{"formula": "δ-AuSn", "sg": "P63/mmc", "case": "+2% biaxial strain in the (0001) plane", "xc": "hybrid DFT (HSE06)", "DOS near EF (about ±0.2 eV) [states/eV per atom]": 0.292, "mean carrier speed at the Fermi energy [10⁵ m/s]": 13.15, "ΔE vs. the undeformed cell [meV atom⁻¹]": 8.718, "mean in-plane stress (negative in compression) [GPa]": 2.978}
{"formula": "monoclinic Ag4Cd2SiGeS8", "sg": "Pm, no. 6", "case": "biaxially strained by +2% in the (001) plane", "xc": "hybrid DFT (HSE06)", "maximum distance from Si to its first-shell neighbors [Å]": 2.149, "out-of-plane strain normal to (001) [%]": -2.172}
{"formula": "cubic Ca6HfS8", "sg": "Fm-3m, no. 225", "case": "[111] axis strained uniaxially by +3%", "xc": "hybrid DFT (HSE06)", "V/N [Å^3/atom]": 24.5}
{"formula": "tetragonal Fe5Co4Pd", "sg": "P4/mmm, no. 123", "xc": "MACE-MPA-0 (machine-learned potential)", "remark": "without LO-TO splitting", "ω_max(Γ) [cm^-1]": 256}